Relaxed structures from a DFT study of these cases:
- an O vacancy with 2 Al in place of 2 Hf beside it near the interface of amorphous HfO2 on amorphous SiO2
- an O vacancy near the interface of amorphous HfO2 on amorphous SiO2

They can include metastable forms and reference structures, such as a clean host or a free molecule. Learned potentials proposed many of the starting structures, and made any amorphous part.

A periodic cell (Al2Hf38O149Si35, charge -4), relaxed in r2SCAN:
224
Lattice="11 0 0 0 11 0 0 0 24.3671" pbc="T T T"
O 6.999 3.658 0.04
Si 7.988 2.362 0.177
Hf 8.009 7.336 0.184
Hf 3.234 10.807 0.295
O 0.734 8.699 0.409
O 1.185 3.275 0.538
O 7.043 1.222 0.903
Hf 4.274 7.646 0.949
O 9.305 2.773 1.037
Hf 10.549 4.68 1.16
O 6.208 8.034 1.193
Hf 10.788 10.279 1.222
O 1.496 0.355 1.253
O 8.655 5.795 1.419
O 9.029 8.725 1.371
Hf 7.303 10.101 1.508
O 3.931 0.924 1.878
O 3.428 9.345 1.876
O 9.13 0.188 1.986
Hf 2.272 2.271 2.128
O 0.51 6.097 2.101
O 4.352 3.372 2.419
O 3.458 6.742 2.519
Hf 5.716 1.93 2.674
O 0.212 9.217 2.946
O 5.82 10.755 2.888
O 0.352 1.909 3.05
O 7.443 2.978 2.963
Hf 9.292 1.945 3.129
O 2.051 4.026 3.141
O 9.835 4.146 3.211
Hf 7.917 4.992 3.265
Hf 1.629 7.595 3.298
O 7.564 9.142 3.281
Hf 9.404 8.359 3.465
Hf 3.943 5.026 3.639
O 5.984 5.446 3.626
Hf 3.699 10.499 3.574
O 2.587 1.149 3.968
Hf 0.531 5.109 4.143
O 8.195 0.596 4.33
O 8.368 6.7 4.308
O 10.899 7.181 4.42
O 2.788 8.881 4.522
O 5.363 1.643 4.578
O 2.272 6.18 4.816
Hf 6.696 10.09 4.848
Hf 1.073 1.947 5.098
O 9.969 2.238 5.191
O 3.942 3.89 5.311
O 4.717 10.217 5.27
O 7.732 4.432 5.421
O 6.163 8.185 5.443
O 9.244 9.138 5.353
O 4.535 6.32 5.617
O 0.297 0.117 5.707
O 1.367 3.817 5.661
Hf 6.571 6.202 5.713
O 10.254 5.309 5.995
Hf 9.203 0.324 6.091
Hf 9.892 7.275 6.233
Hf 4.157 8.363 6.175
Hf 4.418 2.152 6.273
Hf 2.764 5.183 6.546
Hf 9.214 3.645 6.554
O 2.428 1.557 6.675
O 7.307 10.655 6.679
O 8.081 6.829 7.028
O 0.499 8.138 7.122
O 8.425 1.855 7.163
O 5.96 2.869 7.348
Hf 0.876 10.164 7.331
O 2.796 9.643 7.46
O 4.862 0.604 7.603
O 3.368 6.92 7.676
O 9.87 10.426 7.831
O 0.125 3.09 7.912
O 3.49 3.663 7.931
O 1.257 5.591 7.886
O 5.964 5.687 7.94
O 5.119 8.79 7.926
Hf 6.819 1.034 8.205
O 8.901 4.271 8.449
Hf 1.934 2.296 8.598
Hf 1.686 7.475 8.765
O 1.015 0.491 8.853
Hf 7.837 6.052 8.931
Hf 5.308 3.933 9.042
Hf 4.088 10.383 9.026
O 9.778 6.587 9.136
Hf 10.931 4.694 9.197
Hf 4.873 7.339 9.329
O 8.491 1.077 9.635
O 0.461 9.009 9.627
O 6.13 10.492 9.581
O 3.483 1.436 9.692
O 6.251 2.294 9.778
O 6.911 7.609 9.761
O 3.215 8.453 9.754
Hf 10.166 10.869 9.835
O 4.268 5.553 10.099
O 1.396 3.492 10.188
O 6.998 4.636 10.165
O 0.963 6.36 10.277
Hf 8.111 2.913 10.545
O 9.104 9.305 10.694
Hf 10.453 7.635 10.838
O 9.913 3.839 10.898
Hf 7.091 9.368 10.918
O 10.666 1.109 11.23
O 5.148 8.409 11.279
O 3.823 10.639 11.288
Al 3.907 1.552 11.457
Al 3.913 4.662 11.606
O 8.907 6.625 11.776
Hf 0.41 2.812 11.905
Si 4.143 9.334 12.176
O 7.216 10.845 12.198
O 2.366 1.837 12.333
O 7.692 2.433 12.376
O 5.207 1.547 12.643
O 0.352 7.645 12.589
Si 6.748 1.216 12.909
O 3.796 5.834 12.938
O 7.216 8.175 12.921
O 2.885 8.662 12.971
Si 8.338 6.994 13.208
O 0.753 4.315 13.251
O 5.113 9.71 13.469
Si 1.84 1.399 13.826
O 0.323 1.827 13.774
O 7.671 5.754 14.026
Si 10.992 7.524 14.132
Si 6.165 8.676 14.097
O 2.092 10.845 14.076
O 9.377 7.731 14.221
Si 2.261 9.292 14.334
Si 4.435 6.02 14.38
O 7.101 1.008 14.517
O 5.455 7.296 14.51
O 9.549 4.117 14.744
Si 0.13 4.569 14.689
O 5.12 4.577 14.712
O 2.762 2.171 14.921
O 0.294 6.167 14.944
O 0.861 8.684 14.854
O 7.061 9.427 15.22
Si 8.246 4.882 15.27
O 3.284 9.117 15.589
Si 7.52 10.949 15.634
O 3.555 6.285 15.758
O 7.179 3.862 15.964
O 9.083 0.072 16.115
O 0.716 3.918 16.061
Si 5.563 3.863 16.087
O 4.956 2.382 16.304
Si 3.408 1.929 16.363
O 8.672 5.917 16.452
O 3.219 0.415 16.847
O 0.297 1.377 16.861
O 6.721 0.235 17.017
Si 3.348 9.842 17.014
Si 0.937 2.848 17.225
Si 4.285 6.199 17.211
O 4.918 4.702 17.338
Si 9.929 0.656 17.37
O 5.614 7.117 17.409
O 2.536 2.76 17.454
O 4.768 9.588 17.697
Si 8.916 5.816 18.03
O 2.3 9.176 18.054
Si 6.136 10.27 18.144
O 9.122 1.782 18.236
O 10.281 6.558 18.444
O 3.24 6.667 18.352
O 8.856 4.298 18.537
O 7.067 8.995 18.516
O 10.242 10.5 18.471
O 0.26 3.277 18.642
Si 6.505 7.483 18.708
O 7.761 6.533 18.853
Si 9.709 3.057 19.058
Si 2.595 7.967 19.099
O 5.915 0.16 19.459
O 1.231 7.524 19.754
Si 10.676 7.214 19.869
Si 9.861 10.201 20.026
O 5.729 7.224 20.09
O 9.897 8.598 20.193
O 3.531 8.498 20.322
O 8.381 10.737 20.386
Si 6.963 0.459 20.642
O 7.135 2.053 20.733
O 9.571 2.895 20.664
O 10.898 10.954 21.024
O 10.402 6.159 21.061
Si 4.609 7.623 21.174
Si 8.25 2.837 21.607
O 3.842 6.312 21.721
O 7.683 4.301 21.949
O 6.294 10.94 21.994
O 5.365 8.501 22.308
Si 0.396 0.331 22.533
O 0.957 1.872 22.544
O 0.987 7.51 22.516
Si 10.618 6.564 22.64
O 5.126 4.254 22.677
O 2.539 4.123 22.754
O 1.691 10.278 22.836
Si 3.798 5.168 22.901
O 8.469 2.033 23.002
O 9.37 7.431 23.135
Si 6.086 9.757 23.053
Si 6.625 4.629 23.152
Si 1.576 8.681 23.436
Si 1.924 2.799 23.501
O 6.742 6.161 23.54
O 10.769 5.301 23.615
O 10.369 10.987 23.692
O 3.144 8.626 23.831
O 7.466 9.377 23.799
O 3.085 1.797 24.026
O 3.864 5.953 24.296
O 5.181 10.333 24.258

A periodic cell (Al2Hf38O149Si35), relaxed in r2SCAN:
224
Lattice="11 0 0 0 11 0 0 0 24.3671" pbc="T T T"
O 6.993 3.636 0.092
Hf 8.066 7.314 0.147
Si 7.975 2.334 0.19
Hf 3.295 10.759 0.209
O 0.724 8.701 0.435
O 1.211 3.228 0.536
O 7.022 1.211 0.949
Hf 4.35 7.624 0.87
O 9.313 2.768 1.041
Hf 10.623 4.612 1.136
O 1.608 0.255 1.221
O 6.276 7.986 1.239
Hf 10.811 10.325 1.27
O 8.749 5.753 1.414
O 9.061 8.665 1.415
Hf 7.29 10.037 1.504
O 3.993 0.855 1.845
O 3.376 9.237 1.919
O 9.059 0.118 1.965
Hf 2.237 2.088 2.052
O 0.661 5.904 2.272
O 3.511 6.682 2.442
O 4.239 3.354 2.459
Hf 5.697 1.93 2.645
O 0.243 1.489 2.918
O 0.286 9.12 2.929
O 5.851 10.727 2.926
O 7.421 2.979 2.972
Hf 9.29 1.87 3.085
O 9.873 4.106 3.201
Hf 7.941 4.967 3.181
Hf 1.745 7.663 3.209
O 7.619 9.141 3.337
O 1.628 3.513 3.362
Hf 9.422 8.293 3.447
Hf 3.793 10.442 3.525
Hf 4.073 5.048 3.63
O 6.03 5.472 3.616
O 2.621 1.011 3.925
O 8.461 6.648 4.224
Hf 0.446 5.022 4.289
O 8.255 0.58 4.371
O 0.058 7.167 4.455
O 2.85 8.742 4.51
O 5.408 1.611 4.579
O 2.273 5.975 4.567
Hf 6.739 10.095 4.872
Hf 1.161 1.997 4.952
O 10.058 2.316 5.15
O 3.914 3.807 5.25
O 4.74 10.182 5.297
O 7.722 4.433 5.403
O 9.359 9.094 5.363
O 0.351 0.15 5.547
O 6.212 8.154 5.456
O 4.533 6.248 5.562
O 1.327 3.871 5.785
Hf 6.64 6.2 5.769
O 10.26 5.325 5.976
Hf 9.312 0.329 6.083
Hf 4.22 8.297 6.159
Hf 4.45 2.102 6.252
Hf 10.039 7.37 6.274
Hf 9.166 3.639 6.495
Hf 2.839 5.141 6.53
O 2.377 1.438 6.651
O 7.412 10.614 6.71
O 8.223 6.86 7.023
O 8.483 1.849 7.145
O 0.577 8.326 7.177
Hf 1.178 10.452 7.204
O 5.962 2.79 7.378
O 2.932 9.537 7.403
O 3.335 6.902 7.587
O 4.776 0.626 7.771
O 3.499 3.629 7.773
O 6.059 5.748 7.837
O 10.213 10.621 7.835
O 1.264 5.641 7.93
O 0.264 3.006 8.035
O 5.21 8.631 7.951
Hf 6.898 0.989 8.231
O 9.022 4.312 8.382
Hf 2.078 2.344 8.664
Hf 1.696 7.514 8.737
Hf 7.858 6.011 8.89
O 1.457 0.444 8.982
Hf 4.278 10.103 8.955
Hf 5.219 3.735 9.162
Hf 10.973 4.643 9.168
O 9.895 6.593 9.23
Hf 4.906 7.114 9.395
O 6.297 10.379 9.475
O 8.639 1.038 9.618
O 3.24 8.308 9.733
O 6.348 2.155 9.837
O 0.518 8.973 9.815
O 6.924 7.478 9.876
Hf 10.332 10.825 9.854
O 3.77 2.354 10.011
O 7.033 4.524 10.034
O 4.339 5.357 9.973
O 1.435 3.555 10.227
Hf 8.143 2.845 10.541
O 1.135 6.309 10.538
O 9.16 9.323 10.714
O 9.929 3.851 10.872
Hf 10.401 7.64 10.873
Hf 7.128 9.338 10.939
O 3.864 10.778 11.108
O 5.097 8.534 11.241
O 10.832 1.079 11.271
Al 3.908 1.544 11.571
Hf 0.417 2.851 11.799
O 8.894 6.711 11.858
Si 4.125 9.51 12.129
O 7.139 10.908 12.095
Al 1.655 6.057 12.277
O 2.366 1.879 12.437
O 7.764 2.438 12.382
O 5.235 1.714 12.658
O 0.482 7.37 12.681
Si 6.763 1.261 12.906
O 2.747 9.081 12.892
O 0.828 4.625 12.994
O 7.184 8.283 12.957
O 3.121 6.243 13.185
Si 8.305 7.117 13.278
O 5.084 9.874 13.411
Si 1.713 1.526 13.913
O 0.378 2.455 13.887
O 1.341 10.969 14.007
O 7.619 5.93 14.108
Si 6.066 8.786 14.091
O 9.435 7.852 14.197
Si 10.995 7.432 14.26
Si 2.057 9.559 14.305
Si 4.123 6.243 14.435
O 5.236 7.442 14.356
O 7.135 1.002 14.482
O 9.469 4.128 14.454
Si 0.097 4.368 14.54
O 4.82 4.773 14.614
O 0.226 6.008 14.918
O 0.919 8.578 14.885
O 2.742 1.92 15.048
Si 8.235 4.88 15.187
O 6.972 9.473 15.237
O 3.144 9.678 15.489
O 7.034 3.936 15.719
Si 7.512 10.981 15.654
Si 5.427 4.003 15.926
O 3.456 6.558 15.899
O 0.593 3.867 16.007
O 9.083 0.057 16.117
O 4.898 2.502 16.206
O 8.797 5.722 16.447
Si 3.406 1.991 16.511
O 0.293 1.364 16.893
O 6.72 0.333 17.018
Si 3.352 9.999 17.056
Si 0.872 2.875 17.235
O 4.862 4.784 17.24
O 3.307 0.583 17.265
Si 4.271 6.292 17.284
Si 9.914 0.638 17.398
O 2.477 2.933 17.437
O 5.633 7.153 17.43
O 4.825 9.588 17.507
Si 8.95 5.752 18.044
O 2.369 9.172 18.028
Si 6.13 10.305 18.096
O 9.084 1.773 18.222
O 7.103 9.058 18.448
O 10.338 6.462 18.461
O 3.283 6.676 18.496
O 10.213 10.491 18.508
O 0.18 3.31 18.633
O 8.756 4.283 18.657
Si 6.565 7.546 18.687
O 7.826 6.605 18.767
Si 9.647 3.03 19.085
Si 2.617 8.013 19.145
O 5.856 0.117 19.455
O 1.216 7.641 19.768
Si 10.69 7.195 19.859
Si 9.804 10.149 20.049
O 5.826 7.326 20.102
O 9.834 8.54 20.183
O 3.564 8.532 20.373
O 8.326 10.693 20.42
Si 6.897 0.404 20.65
O 9.54 2.792 20.687
O 7.069 1.995 20.788
O 10.481 6.129 21.07
O 10.835 10.881 21.083
Si 4.653 7.612 21.162
Si 8.219 2.763 21.625
O 3.897 6.266 21.653
O 7.706 4.245 21.994
O 6.22 10.856 22.004
O 5.366 8.392 22.412
Si 0.389 0.314 22.542
O 0.969 1.851 22.534
Si 10.678 6.545 22.63
O 1.053 7.468 22.559
O 5.143 4.219 22.699
O 2.554 4.106 22.751
Si 3.824 5.152 22.85
O 1.692 10.268 22.851
O 8.438 1.967 23.035
O 9.429 7.408 23.125
Si 6.119 9.673 23.068
Si 6.639 4.59 23.175
Si 1.952 2.772 23.464
Si 1.572 8.679 23.46
O 6.775 6.117 23.592
O 10.811 5.308 23.675
O 10.417 0.022 23.772
O 3.15 8.656 23.849
O 7.523 9.326 23.797
O 3.097 1.759 24.028
O 3.877 5.969 24.236
O 5.263 10.199 24.361

A periodic cell (Al2Hf38O149Si35, charge -2), relaxed in r2SCAN:
224
Lattice="11 0 0 0 11 0 0 0 24.3671" pbc="T T T"
O 6.996 3.639 0.079
Si 8.008 2.359 0.187
Hf 8.002 7.325 0.178
Hf 3.214 10.778 0.296
O 0.742 8.645 0.422
O 1.132 3.279 0.545
O 7.071 1.208 0.921
Hf 4.294 7.638 0.927
O 9.321 2.799 1.058
Hf 10.565 4.688 1.153
O 6.222 8.022 1.235
Hf 10.774 10.243 1.189
O 1.48 0.313 1.27
O 8.676 5.777 1.431
O 9.05 8.697 1.395
Hf 7.319 10.083 1.52
O 3.943 0.878 1.883
O 3.341 9.3 1.927
O 9.149 0.172 1.987
Hf 2.257 2.228 2.1
O 0.55 6.024 2.261
O 4.327 3.341 2.392
O 3.449 6.747 2.499
Hf 5.721 1.921 2.648
O 0.247 9.156 2.93
O 5.84 10.735 2.894
O 7.453 2.953 2.988
O 0.353 1.851 3.072
Hf 9.313 1.918 3.134
O 1.984 3.952 3.124
O 9.868 4.145 3.212
Hf 7.873 4.967 3.261
Hf 1.706 7.723 3.291
O 7.606 9.138 3.308
Hf 9.409 8.294 3.472
Hf 3.884 4.98 3.586
O 5.955 5.429 3.637
Hf 3.747 10.516 3.562
O 2.591 1.113 3.961
O 8.415 6.663 4.235
O 8.228 0.569 4.343
Hf 0.436 5.077 4.266
O 10.992 7.186 4.479
O 2.768 8.865 4.537
O 5.341 1.625 4.551
O 2.212 6.08 4.638
Hf 6.715 10.067 4.865
Hf 1.103 1.908 5.106
O 9.996 2.256 5.197
O 3.937 3.894 5.287
O 4.73 10.198 5.267
O 7.722 4.439 5.406
O 9.298 9.075 5.361
O 6.168 8.155 5.453
O 1.326 3.845 5.618
O 4.455 6.346 5.612
O 0.317 0.112 5.726
Hf 6.515 6.171 5.747
O 10.228 5.315 5.969
Hf 9.222 0.321 6.109
Hf 4.18 8.396 6.23
Hf 4.442 2.152 6.269
Hf 9.909 7.296 6.322
Hf 9.18 3.624 6.575
Hf 2.837 5.195 6.575
O 2.447 1.592 6.666
O 7.334 10.632 6.683
O 8.063 6.833 6.989
O 0.548 8.152 7.126
O 8.416 1.849 7.152
O 5.961 2.877 7.353
O 2.826 9.68 7.447
Hf 0.894 10.168 7.371
O 4.874 0.604 7.59
O 3.372 6.927 7.682
O 1.264 5.603 7.826
O 9.88 10.427 7.837
O 0.125 3.096 7.882
O 3.485 3.709 7.894
O 5.971 5.686 7.897
O 5.14 8.793 7.942
Hf 6.818 1.026 8.222
O 8.907 4.297 8.434
Hf 1.934 2.31 8.611
Hf 1.687 7.473 8.778
O 1.028 0.512 8.871
Hf 7.837 6.08 8.915
O 9.793 6.646 9.005
Hf 5.322 3.929 9.074
Hf 4.099 10.407 9.051
Hf 10.931 4.7 9.172
Hf 4.874 7.362 9.372
O 8.495 1.085 9.619
O 0.473 9.02 9.609
O 6.13 10.503 9.584
O 3.512 1.473 9.675
O 3.209 8.477 9.742
O 6.267 2.292 9.783
O 6.911 7.622 9.755
Hf 10.165 10.893 9.853
O 7.004 4.641 10.131
O 4.28 5.564 10.091
O 1.402 3.515 10.161
O 0.932 6.344 10.245
Hf 8.13 2.913 10.559
O 9.111 9.322 10.691
Hf 10.436 7.647 10.816
O 9.922 3.874 10.865
Hf 7.099 9.382 10.944
O 10.632 1.163 11.218
O 5.138 8.437 11.264
O 3.823 10.664 11.28
Al 3.919 1.577 11.459
Al 3.942 4.677 11.616
O 8.876 6.639 11.707
Hf 0.422 2.848 11.917
Si 4.141 9.359 12.184
O 7.228 10.879 12.179
O 2.373 1.882 12.317
O 7.7 2.456 12.381
O 0.345 7.641 12.544
O 5.217 1.568 12.637
Si 6.755 1.237 12.921
O 3.806 5.848 12.929
O 7.207 8.181 12.896
O 2.887 8.675 12.963
O 0.753 4.344 13.244
Si 8.326 6.987 13.165
O 5.129 9.725 13.457
O 0.333 1.841 13.747
Si 1.854 1.422 13.818
O 7.666 5.748 13.981
O 2.121 10.867 14.031
Si 10.99 7.539 14.099
Si 6.17 8.682 14.099
O 9.373 7.723 14.161
Si 2.256 9.316 14.325
Si 4.435 6.028 14.383
O 7.106 1.012 14.516
O 5.458 7.304 14.501
O 9.554 4.145 14.719
Si 0.133 4.599 14.69
O 5.111 4.579 14.7
O 0.835 8.726 14.799
O 2.762 2.192 14.917
O 0.308 6.198 14.928
Si 8.239 4.89 15.246
O 7.075 9.433 15.208
O 3.259 9.13 15.589
Si 7.524 10.955 15.641
O 3.557 6.298 15.756
O 7.177 3.862 15.931
O 9.084 0.079 16.117
O 0.712 3.936 16.055
Si 5.561 3.865 16.077
O 4.951 2.385 16.299
Si 3.401 1.941 16.366
O 8.654 5.927 16.431
O 3.196 0.425 16.84
O 0.286 1.395 16.861
O 6.717 0.24 17.016
Si 3.333 9.853 17.02
Si 0.929 2.867 17.224
Si 4.285 6.205 17.211
O 4.928 4.711 17.327
Si 9.927 0.663 17.374
O 5.605 7.133 17.413
O 2.528 2.777 17.451
O 4.758 9.606 17.696
Si 8.9 5.815 18.011
O 2.298 9.176 18.065
Si 6.129 10.28 18.146
O 9.114 1.777 18.251
O 10.275 6.538 18.433
O 3.24 6.664 18.357
O 8.83 4.296 18.517
O 7.062 9.007 18.52
O 10.238 10.501 18.473
O 0.245 3.297 18.638
Si 6.504 7.493 18.706
O 7.76 6.542 18.845
Si 9.694 3.067 19.05
Si 2.59 7.96 19.102
O 5.918 0.162 19.471
O 1.226 7.508 19.756
Si 10.67 7.2 19.851
Si 9.855 10.187 20.02
O 5.74 7.233 20.1
O 9.892 8.585 20.189
O 3.519 8.48 20.343
O 8.385 10.73 20.416
Si 6.96 0.444 20.659
O 9.558 2.913 20.663
O 7.124 2.037 20.782
O 10.904 10.929 21.028
O 10.393 6.153 21.064
Si 4.61 7.608 21.175
Si 8.252 2.835 21.617
O 3.852 6.29 21.733
O 7.678 4.293 21.988
O 6.285 10.913 22.014
O 5.355 8.463 22.348
Si 0.392 0.314 22.524
O 0.984 7.505 22.51
O 0.953 1.854 22.561
Si 10.601 6.585 22.623
O 5.114 4.224 22.722
O 2.523 4.118 22.786
Si 3.795 5.155 22.911
O 1.692 10.271 22.867
O 8.502 2.041 23.023
O 9.353 7.446 23.129
Si 6.075 9.732 23.067
Si 6.614 4.604 23.182
Si 1.576 8.663 23.438
Si 1.896 2.798 23.515
O 6.726 6.134 23.593
O 10.75 5.354 23.666
O 10.368 10.956 23.69
O 3.141 8.623 23.849
O 7.458 9.361 23.83
O 3.035 1.807 24.12
O 3.859 5.949 24.309
O 5.166 10.288 24.293

A periodic cell (Al2Hf38O149Si35, charge -1, net moment 1 μB), relaxed in r2SCAN:
224
Lattice="11 0 0 0 11 0 0 0 24.3671" pbc="T T T"
O 7.002 3.64 0.107
Si 8.023 2.364 0.192
Hf 8.016 7.331 0.167
Hf 3.213 10.777 0.282
O 0.735 8.644 0.404
O 1.15 3.268 0.543
O 7.09 1.205 0.931
Hf 4.322 7.651 0.9
O 9.339 2.802 1.062
Hf 10.602 4.683 1.129
Hf 10.783 10.252 1.164
O 1.493 0.315 1.267
O 6.248 8.038 1.252
O 9.057 8.715 1.381
O 8.714 5.812 1.458
Hf 7.314 10.069 1.508
O 3.962 0.874 1.876
O 3.317 9.281 1.933
O 9.172 0.174 2.001
Hf 2.283 2.222 2.094
O 0.629 5.997 2.221
O 4.391 3.346 2.387
O 3.507 6.745 2.487
Hf 5.76 1.916 2.634
O 0.273 9.158 2.91
O 5.848 10.722 2.889
O 7.487 2.966 2.996
O 0.391 1.868 3.086
Hf 9.343 1.915 3.127
O 2.052 3.954 3.112
O 9.909 4.153 3.208
Hf 1.75 7.726 3.24
Hf 7.923 4.974 3.252
O 7.628 9.15 3.317
Hf 9.435 8.312 3.434
Hf 3.953 4.986 3.567
O 6.018 5.459 3.63
Hf 3.766 10.504 3.551
O 2.619 1.102 3.958
Hf 0.514 5.053 4.223
O 8.444 6.683 4.302
O 8.251 0.581 4.36
O 0.025 7.157 4.399
O 2.802 8.833 4.536
O 5.411 1.597 4.551
O 2.272 6.08 4.637
Hf 6.733 10.107 4.859
Hf 1.137 1.886 5.118
O 10.026 2.236 5.194
O 3.997 3.882 5.269
O 9.366 9.092 5.332
O 4.744 10.186 5.269
O 7.755 4.446 5.405
O 6.23 8.177 5.482
O 1.392 3.83 5.607
O 4.548 6.316 5.618
Hf 6.606 6.209 5.738
O 0.358 0.098 5.76
O 10.304 5.28 5.947
Hf 9.255 0.316 6.12
Hf 4.506 2.151 6.249
Hf 9.943 7.272 6.21
Hf 4.214 8.363 6.199
Hf 9.2 3.612 6.535
Hf 2.876 5.157 6.544
O 2.523 1.579 6.641
O 7.359 10.643 6.694
O 8.184 6.801 7.069
O 0.538 8.07 7.134
O 8.462 1.841 7.179
O 6.023 2.898 7.336
O 2.847 9.618 7.444
Hf 0.898 10.087 7.375
O 4.906 0.612 7.619
O 3.388 6.91 7.622
O 0.165 2.998 7.825
O 3.558 3.682 7.877
O 1.339 5.533 7.899
O 9.911 10.416 7.869
O 6.036 5.721 7.968
O 5.171 8.751 7.953
Hf 6.861 1.028 8.251
O 8.962 4.289 8.403
Hf 2.024 2.217 8.586
Hf 1.754 7.412 8.768
O 1.115 0.431 8.868
Hf 5.39 3.998 9.001
Hf 8.003 6.088 9.01
Hf 4.164 10.32 9.003
Hf 10.985 4.548 9.111
O 10.018 6.509 9.238
Hf 4.963 7.278 9.364
O 0.544 8.948 9.628
O 6.172 10.479 9.596
O 8.521 1.072 9.667
O 6.992 7.637 9.737
O 3.283 8.371 9.732
O 3.566 1.494 9.751
O 6.29 2.36 9.771
Hf 10.218 10.892 9.879
O 1.44 3.444 10.077
O 7.073 4.678 10.148
O 4.188 5.483 10.097
O 1.377 6.303 10.466
Hf 8.155 2.917 10.592
O 9.972 3.84 10.843
O 9.218 9.3 10.772
Hf 10.566 7.634 10.914
Hf 7.172 9.361 10.963
O 10.745 1.186 11.182
O 3.787 10.514 11.228
O 5.187 8.35 11.268
Al 2.83 5.447 11.399
Al 3.849 1.289 11.499
O 8.921 6.692 11.716
Hf 0.506 2.893 11.927
Si 4.157 9.248 12.173
O 7.239 10.893 12.155
O 2.409 1.84 12.352
O 7.691 2.466 12.399
O 5.209 1.586 12.519
O 0.43 7.514 12.651
Si 6.734 1.239 12.897
O 3.499 6.086 12.908
O 7.238 8.223 12.905
O 2.881 8.679 12.99
Si 8.357 7.033 13.175
O 0.577 4.411 13.253
O 5.137 9.731 13.404
O 0.325 1.886 13.722
Si 1.82 1.4 13.843
O 7.678 5.793 13.953
O 2.012 10.835 14.028
Si 6.15 8.679 14.088
Si 0.003 7.498 14.197
O 9.399 7.78 14.167
Si 4.264 6.11 14.302
O 5.404 7.3 14.396
Si 2.263 9.307 14.365
O 7.017 0.998 14.497
O 4.903 4.635 14.587
Si 0.023 4.574 14.743
O 9.457 4.106 14.813
O 0.883 8.662 14.882
O 2.707 2.15 14.951
O 0.207 6.161 15.056
Si 8.155 4.927 15.248
O 7.017 9.428 15.221
O 3.303 9.21 15.605
Si 7.445 10.963 15.644
O 3.465 6.431 15.713
O 7.019 3.943 15.838
O 0.68 3.87 16.036
Si 5.409 3.946 15.968
O 9.001 0.096 16.125
O 4.887 2.446 16.253
Si 3.362 1.96 16.401
O 8.547 5.962 16.437
O 3.214 0.455 16.907
O 0.235 1.364 16.884
O 6.607 0.255 16.997
Si 3.316 9.883 17.067
Si 0.877 2.839 17.24
O 4.79 4.777 17.229
Si 4.212 6.292 17.156
Si 9.859 0.654 17.389
O 5.57 7.167 17.359
O 2.474 2.778 17.482
O 4.705 9.597 17.801
Si 8.816 5.824 18.012
O 2.234 9.218 18.067
Si 6.093 10.295 18.165
O 9.052 1.774 18.261
O 3.203 6.736 18.336
O 10.191 6.547 18.43
O 8.761 4.295 18.49
O 7.053 9.027 18.485
O 10.155 10.485 18.48
O 0.181 3.302 18.632
Si 6.452 7.525 18.668
O 7.673 6.536 18.857
Si 9.631 3.076 19.041
Si 2.528 8.001 19.106
O 5.911 0.181 19.489
O 1.158 7.526 19.725
Si 10.609 7.204 19.841
Si 9.808 10.183 20.038
O 5.663 7.31 20.053
O 9.831 8.58 20.212
O 3.426 8.498 20.383
O 8.355 10.742 20.471
Si 6.931 0.461 20.692
O 9.518 2.934 20.657
O 7.086 2.054 20.821
O 10.888 10.922 21.019
O 10.373 6.146 21.055
Si 4.559 7.631 21.164
Si 8.231 2.852 21.629
O 3.849 6.285 21.717
O 7.672 4.312 22.019
O 6.236 10.926 22.039
O 5.331 8.457 22.349
Si 0.388 0.318 22.506
O 0.958 1.855 22.549
O 0.993 7.495 22.497
Si 10.609 6.577 22.605
O 5.11 4.226 22.748
O 2.524 4.119 22.784
Si 3.791 5.163 22.904
O 1.685 10.273 22.857
O 8.505 2.052 23.029
O 9.368 7.438 23.129
Si 6.063 9.719 23.067
Si 6.606 4.606 23.213
Si 1.573 8.662 23.42
Si 1.906 2.793 23.503
O 10.758 5.343 23.648
O 6.713 6.134 23.64
O 10.367 10.973 23.683
O 3.136 8.639 23.845
O 7.46 9.35 23.81
O 3.046 1.798 24.108
O 3.85 5.972 24.296
O 5.176 10.242 24.333
